Computed values

Task: estimate the r²SCAN+U result for VSbO5 in #92.
Answer: mass density 3.86 g/cc and signed distance to the hull of all other phases (positive above) -39 meV per atom

Q: What does DFT (r2SCAN) give for BaLaPd2 in #11?
A: The mass density is 7.30 g/cc, the signed distance to the hull of all other phases (positive above) is 47 meV per atom, the cohesive energy is 4.21 eV atom⁻¹ and the DOS at E_F is 0.71 per eV per atom.

Task: estimate the DFT (r2SCAN) result for CsSbSe2 in #164.
Answer: mass density 3.76 g/cc, signed distance to the hull of all other phases (positive above) 76 meV per atom and cohesive energy 2.84 eV atom⁻¹
Experiment gives CsSbSe2 (P21/c) a density of 4.92 g/cm³ (direct density measurement).

Q: What does r²SCAN+rVV10 give for Cs2S6O19 in #15 (without spin polarization)?
A: The mass density is 2.86 g/cc and the cohesive energy is 4.20 eV atom⁻¹.

Task: estimate the r²SCAN+rVV10 result for Li2HgGeTe4 in #121.
Answer: mass density 5.43 g/cc, signed distance to the hull of all other phases (positive above) 18 meV per atom and cohesive energy 2.75 eV atom⁻¹

Q: What does r²SCAN+rVV10 give for BeAu2O3(OH)F in P21/m?
A: The mass density is 7.41 g/cc, the signed distance to the hull of all other phases (positive above) is 51 meV per atom and the cohesive energy is 4.06 eV atom⁻¹.

Q: What does DFT (r2SCAN) give for HfPbB in #164?
A: The mass density is 12.02 g/cc, the cohesive energy is 5.63 eV atom⁻¹ and the DOS at E_F is 0.506 per eV per atom.

Task: estimate the DFT (r2SCAN) result for NaTa7W6Bi2 in P4/mmm.
Answer: mass density 15.49 g/cc, signed distance to the hull of all other phases (positive above) 77 meV per atom, cohesive energy 6.87 eV atom⁻¹ and DOS at E_F 0.54 per eV per atom

Q: What does DFT (r2SCAN) give for KY4Th3As6Te2 in R-3m?
A: The mass density is 6.66 g/cc, the signed distance to the hull of all other phases (positive above) is 24 meV per atom, the cohesive energy is 5.24 eV atom⁻¹ and the DOS at E_F is 0.33 per eV per atom.

Q: What does DFT (r2SCAN) give for SrGeN2 in #14?
A: The mass density is 5.14 g/cc, the signed distance to the hull of all other phases (positive above) is 30 meV per atom and the cohesive energy is 4.52 eV atom⁻¹.

Q: What does DFT (r2SCAN) give for YBiO4 in #13?
A: The mass density is 7.62 g/cc, the signed distance to the hull of all other phases (positive above) is -8 meV per atom and the cohesive energy is 5.17 eV atom⁻¹.

Task: estimate the DFT (r2SCAN) result for TiFe5Si2 in #166.
Answer: mass density 7.25 g/cc, cohesive energy 4.98 eV atom⁻¹ and DOS at E_F 0.223 per eV per atom